Computed values

Calculations on Nowotny–Juza LiCdP with DD-r2SCANH with spin-orbit coupling yield an excess of the least direct gap over the band gap by DD-r2SCANH of 0.00 eV. Calculations on Mn_Si in tetragonal Cd2SnSiAs4 (space group I-4, No. 82) with the study of a defect (r2SCAN+rVV10, along one configuration coordinate) yield a width of the defect's emission band at half its height, at 300 K of 0.15 eV. Calculations on trigonal Au2InGaO4 (11-20) (space group P-3m1, No. 164) with DFT-r2SCAN yield a surface energy of 0.86 J/m2. Calculations on spinel Cu2GeO4 with r2SCAN+U yield an energy of formation of -1.27 eV/atom. Calculations on tetragonal LaPdCuGa2 (space group P4/nmm, No. 129) (face: (0 0 1)) with DFT-r2SCAN yield a surface energy of the lowest termination of (001) of 0.79 J/m² and a work function of the lowest termination of (001) of 2.13 eV. With r2SCAN+rVV10, we obtain for orthorhombic MgPtIn (013) (space group Pnma, No. 62) a surface energy of 1.30 J/m2. Calculations on cubic Sr3Pd4In4 (110) (space group I-43m, No. 217) with the study of a molecule's splitting in DFT (r2SCAN, on a path from the gas that only a learned potential relaxed) (remark: on the Pd side of (110)) yield a barrier to splitting gaseous H2S in r2SCAN of 0.00 eV. Calculations on tetragonal CaBe2N2 (space group I4/mcm, No. 140) with DD-RSH-CAM yield a computed band gap of 4.47 eV. Calculations on tetragonal Ta3Te2 (space group I4/mmm, No. 139) with DFT (LDA) yield a net moment of 0.00 μB/atom. Calculations on orthorhombic Cu2HgSiS4 (space group Pmn2_1, No. 31) with DFT-r2SCAN yield a volume of 19.2 Å³/atom. Calculations on Mg3Cd (space group P63/mmc) with DFT-r2SCAN yield a volume of 21.4 Å³/atom. Calculations on orthorhombic MnMo7S16 (space group Amm2, No. 38) with r2SCAN+rVV10 yield a shear modulus of 34 GPa and a Young's modulus of 86 GPa. Calculations on rhombohedral PbZr4Se8 (space group R-3m, No. 166) with r2SCAN+rVV10 yield a density of 5.63 g/cm³, an energy above competing phases of 41 meV/atom, a cohesive energy of 5.15 eV/atom and a states at Fermi level of 0.39 per eV per atom. Calculations on Ni7VO16 (space group P-3m1) with r2SCAN+U+rVV10 yield a shear modulus of 48 GPa and a Young's modulus of 121 GPa. With DFT-r2SCAN, we obtain for monoclinic Ba2ZnO3 (space group C2/c, No. 15) a bulk modulus of 83 GPa. With DFT-r2SCAN, we obtain for Er2Sn2O7 (space group Fd-3m) (metal: Li, role: anode) a mean voltage with Li down to 0.05 V of 0.99 V, a capacity for Li down to 0.05 V of 647 mAh/g and a change of volume with Li down to 0.05 V of 160 %. With r2SCAN+rVV10, we obtain for orthorhombic K2SnBi (110) (space group Pbcm, No. 57) a surface energy of 0.35 J/m2. Calculations on triclinic CaLa8Sc7O24 (201) (space group P-1, No. 2) with DFT-PBEsol yield an ionization energy of 5.36 eV. Calculations on monoclinic OsAsSe (space group P2_1/c, No. 14) with DFT-r2SCAN yield a density of 10.59 g/cm³, an energy above competing phases of -66 meV/atom and a cohesive energy of 4.82 eV/atom. In experiments on it, the density is 10.77 g/cm³ (arsenopyrite type, 298 K, X-ray density). Calculations on tetragonal MgGa2SiN4 (space group I-42m, No. 121) with DFT-PBEsol yield a volume of 11.0 Å³/atom. Calculations on tetragonal V2Ru3Be (001) (space group P4/mmm, No. 123) with DFT-r2SCAN yield an adsorption energy of O by r2SCAN of -1.311 eV. Calculations on trigonal TlInTe (space group P3m1, No. 156) with r2SCAN+rVV10 yield a density of 7.55 g/cm³, an energy above competing phases of 45 meV/atom, a cohesive energy of 2.78 eV/atom and a states at Fermi level of 0.12 per eV per atom. Calculations on orthorhombic Sr5Sb2O2 (space group Ima2, No. 46) with DFT-HSE06 yield a computed least direct gap of 2.04 eV. With DFT-r2SCAN, we obtain for orthorhombic SrHfO3 (001) (space group Pnma, No. 62) a surface energy of 1.43 J/m2.